Computed values

CCSD(T)//ωB97X-D3(BJ) predicts that the gas-phase DEA reaction SnFCl2 + e⁻ → SnCl2 + F⁻ (remark: not checked against measurements) has a thermodynamic threshold energy at 0 K of -0.48 eV.
HSE06-D3//r²SCAN+rVV10 gives SiH2Br2 adsorbed on α-cristobalite SiO2(101) with 4.9 single silanols per nm² (coverage 0.61 per nm², intact) (remark: the same calculation in r2SCAN+rVV10 missed its lab check) an adsorption energy (negative if bound) of -0.57 eV.
r²SCAN + transition-state theory with r²SCAN vibrations gives ditantalum silicide (I4/mcm) (0.2 at.% excess Si) (remark: this method missed its lab check on diffusion in compounds; a lower path may exist) a local Arrhenius slope −kB ∂ln D/∂(1/T) at 300 °C for net-transport, non-tracer D of Si within the basal plane of 4.86 eV, a common logarithm of the basal-plane net-transport diffusivity (not the tracer value) of silicon in cm²/s at 100 °C of -71.0, a common logarithm of the basal-plane net-transport diffusivity (not the tracer value) of silicon in cm²/s at 300 °C of -48.1, a common logarithm of the basal-plane net-transport diffusivity (not the tracer value) of silicon in cm²/s at 400 °C of -41.8, a D0 of Si for net transport (not tracer), ⟂ c of 4e-06 cm²/s and an activation volume for Si diffusion perpendicular to the c axis, net transport rather than tracer of 1.23 atomic volumes.
DFT (LDA) predicts that anatase TiO2:Ga,Ta (1 Ga and 1 Ta at Ti sites, 8-formula-unit cell) (lowest arrangement found, stress-free, space group P-42m, the ideal anatase cell's axes a ≤ b) (remark: the same calculation in PBEsol on the r2SCAN+rVV10 structure missed its lab check) has an ion-clamped dielectric constant in the a direction of 6.28, a relative permittivity at optical frequencies for E ∥ b of 6.28 and a c-axis electronic dielectric constant of 5.76.
DFT (PBEsol) gives the polar Pca2₁ phase of Hf0.5Zr0.5O2 with 6.25 cat.% Y and 6.25 cat.% Ta ((001) film at 0% biaxial strain, one quasi-random Hf14Zr14Y2Ta2O64 cell, single domain, axis 1 the long one and 3 along the polarization as counted from fluorite) (remark: not checked against measurements) a piezoelectric tensor component e33 of -1.45 C/m², a piezoelectric tensor component e31 of -1.61 C/m², a piezoelectric tensor component e32 of -1.55 C/m², a piezoelectric tensor component e15 of -0.24 C/m² and a piezoelectric tensor component e24 of 0.75 C/m².
hybrid DFT (HSE06) gives Cl on O's site next to interstitial H in α-Al2O3 (R-3c) (charge +1, spin 1/2, about C1 symmetry, nucleus: O with 4 Al at 1.86 to 1.98 Å and 1 H at 2.03 Å, 2.03 Å from the atom with the most spin) (remark: this charge is never the stable one) an oxygen-17 hyperfine interaction tensor eigenvalue closest to zero of -25.1 MHz, a ¹⁷O HFC principal value Aii (second largest in magnitude) of -25.2 MHz, a largest-magnitude principal value of the ¹⁷O hyperfine tensor of -52.8 MHz and a core-polarisation term of the isotropic ¹⁷O HFCC of 6.88 MHz.
CCSD(T)//ωB97X-D3(BJ) predicts that the gas-phase dissociative ionization e⁻ + ZnEt → Zn⁺ + C2H5 + 2 e⁻ (remark: not checked against measurements) has a thermodynamic threshold energy at 0 K of 9.89 eV.
DFT (LDA) gives zinc blende AlN with B on 8.33% of the cation sites (stress-free, one quasi-random Al44B4N48 cell) (remark: not checked against measurements) an energy above the wurtzite phase of 42.7 meV per formula unit.
DD-PBE0 on HSE06 geometries gives a vacancy–In defect pair (VO–InHf) in monoclinic hafnium oxide (P2_1/c) (charge +2, spin 1/2, on the O site with 3 Hf at a mean 2.08 Å, about C1 symmetry, nucleus: O with 2 Hf at 2.19 to 2.27 Å, 1 In at 2.20 Å and 1 O at 2.50 Å, with the most spin) a ¹⁷O A_iso of -46.8 MHz, an A_dip(¹⁷O) (A∥ = A_iso + 2A_dip) of -115 MHz, an eQV_zz/h at the ¹⁷O nucleus of -12.6 MHz and a Voronoi spin population of the atom of 0.759 electrons.
PBEsol on r²SCAN+rVV10 geometries predicts that perovskite KNbO3 (stress-free, space group R3m, pseudocubic axes a ≤ b ≤ c) (remark: not checked against measurements; one mode may be slightly unstable) has an average oxygen Born charge along a of -3.05 e, an average Z*bb(O) of -3.05 e and a Born effective charge along c averaged over all O ions of -3.05 e.
rev-vdW-DF2 predicts that the band of the antisymmetric C-H stretch of CH3 bonded to N (2 modes per cell) at the reacting site after the step N-H* + SiMe2(NMe2)2 → N-SiMe2(NMe2)* + HNMe2 on β-Si3N4(0001) with 6.0 NH2 and 6.0 NH per nm² (1.5 nm² cell) (remark: not checked against measurements; the product may have lower forms) has an absolute IR intensity A per cell (E-field perpendicular to the surface) of 4.6 km/mol.
optB88-vdW//rev-vdW-DF2 predicts that the loss of one F atom from adsorbed AlH(CH3)F to the Al/Rh-terminated RhAl(110) surface, leaving AlH(CH3)* and F* (remark: this method puts whole depositions too far uphill; a bond is so stretched that an adsorbate may be little more than its pieces) has a reaction energy relative to isolated adsorbed species, without coadsorbate interactions of 0.81 eV.